PBEsol gives CoNiGeSi in P21/m (-2% biaxial strain in the (010) plane) a density of states within about 0.2 eV of the Fermi level of 0.344 states/eV per atom, an energy relative to the unstrained cell of 3.700 meV/atom and a mean in-plane stress, positive in tension of -2.046 GPa.
PBEsol gives C5SiN8 in R-3m a volume of 7 Å³ per atom.
PBEsol gives Co3 Fe1 Ni1 in Cm a density of states within about 0.2 eV of the Fermi level of 1.023 states/eV per atom, a spin polarisation near the Fermi level of -66.55 % and a largest spin moment on one atom of 2.470 μB.
PBE predicts that ordered Sc₀.₆In₀.₂Al₀.₂N in R3m (+2% uniaxial strain along [1-100]) has a hole mass (harmonic mean over directions) of 0.629 m_e, an energy relative to the unstrained cell of 4.005 meV/atom and a uniaxial stress, positive in tension of 5.747 GPa.